Calculated properties

PET-OMat-S (machine-learned potential) predicts that W$_2$Mo$_2$S$_3$Te$_5$ (Pm) (remark: doubtful: it includes the strain energy of another functional's geometry) has a formation energy of -0.39 eV/atom.
r2SCAN+D3(BJ) predicts that Sb$_8$Se$_3$Te (P3m1) has a formation energy of -0.09 eV/atom.
SevenNet-l3i5 (machine-learned potential) gives FeCo$_2$Pd (P2/m) a formation energy of 0.06 eV/atom.
LDA predicts that SbGaB$_2$N$_4$ (Amm2) (remark: doubtful: it includes the strain energy of another functional's geometry) has a formation energy of -0.21 eV/atom.
LAK gives CrPtS$_4$ (P2/m) (remark: doubtful: it includes the strain energy of another functional's geometry) a formation energy of -0.54 eV/atom.
PET-OMat-S (machine-learned potential) gives MoPtSe$_4$ (P2/m) (remark: not the ground state; doubtful: it includes the strain energy of another functional's geometry) a formation energy of -0.25 eV/atom.
LDA predicts that Ba$_3$TaTi$_2$O$_9$ (P4/mmm) (remark: doubtful: it includes the strain energy of another functional's geometry) has a formation energy of -3.45 eV/atom.
PBEsol gives černýite (Cu$_2$CdSnS$_4$) a formation energy of -0.44 eV/atom.
PBE gives Cd$_4$SnS$_3$Te$_2$ (I4mm) a formation energy of -0.36 eV/atom.
SevenNet-0 (machine-learned potential) gives Mg$_3$N$_2$O$_8$ (P2$_1$/c) a formation energy of -1.26 eV/atom.
vdW-DF-cx gives CoPdGe$_2$ (P2$_1$) (remark: doubtful: it includes the strain energy of another functional's geometry) a formation energy of -0.25 eV/atom.
r2SCAN predicts that Sn2RuTaO6 (Fm-3m) (remark: doubtful: it includes the strain energy of another functional's geometry) has a formation energy of -1.68 eV/atom.
MS2 predicts that WMo$_3$Se$_8$ (P$\bar{6}$m2) (remark: doubtful: it includes the strain energy of another functional's geometry) has a formation energy of -0.63 eV/atom.
WC predicts that layered perovskite Sr$_2$MoO$_4$ (remark: doubtful: it includes the strain energy of another functional's geometry) has a formation energy of -2.82 eV/atom.
SevenNet-l3i5 (machine-learned potential) predicts that CuInO$_2$ (Pna2$_1$) has a formation energy of -0.94 eV/atom.
SevenNet-l3i5 (machine-learned potential) predicts that TiTa2V5C4 (P3m1) has a formation energy of -0.51 eV/atom.
MACE-MPA-0 (machine-learned potential) gives TiAgCoAl (P4mm) a formation energy of -0.29 eV/atom.
PBE predicts that a two-dimensional crystal of As$_2$Br$_2$ClI$_3$ has a formation energy of -0.47 eV/atom.
SevenNet-l3i5+D3(BJ) (machine-learned potential) gives PbSc$_2$ZrO$_6$ (R32) a formation energy of -2.88 eV/atom.
SevenNet-l3i5 (machine-learned potential) gives In3ScN4 (P-43m) a formation energy of -0.36 eV/atom.
PET-OMat-S (machine-learned potential) gives YSc4N5 (C2/m) a formation energy of -1.90 eV/atom.
r2SCAN predicts that CoPtNi$_6$Si$_8$ (Pm) (remark: doubtful: it includes the strain energy of another functional's geometry) has a formation energy of -0.50 eV/atom.
PBE predicts that PbZnSeTe (P3m1) has a formation energy of -0.41 eV/atom.
r2SCAN+rVV10 predicts that SiC (Imm2) (remark: doubtful: it includes the strain energy of another functional's geometry) has a formation energy of 0.47 eV/atom. Experiment gives SiC (phase not stated) a formation enthalpy of -15 kcal/mol (298 K).
PBE gives PbZnS$_2$ (P3m1) a formation energy of -0.54 eV/atom.
PBEsol gives Ag$_2$Cl$_3$ (R$\bar{3}$c) (remark: doubtful: it includes the strain energy of another functional's geometry) a formation energy of -0.41 eV/atom.
SevenNet-l3i5 (machine-learned potential) predicts that NiPtAl$_3$ (P3m1) has a formation energy of -0.84 eV/atom.
rev-vdW-DF2 predicts that WSbI (P$\bar{6}$m2) has a formation energy of 0.46 eV/atom.
r2SCAN predicts that CdSnMoO$_6$ (P312) has a formation energy of -1.78 eV/atom.
PBEsol gives CoPt$_3$Sn$_4$ (R3m) a formation energy of -0.30 eV/atom.
MACE-MPA-0 (machine-learned potential) predicts that Sc$_3$Mn$_3$Sn$_2$ (P$\bar{6}$m2) has a formation energy of -0.11 eV/atom.
PBE+D3(BJ) predicts that LaAl$_2$ (Cmmm) has a formation energy of -0.30 eV/atom. Measurements on LaAl2 (Fd-3m) find a formation enthalpy of -36 kcal/mol, or -0.52 eV/atom (298 K).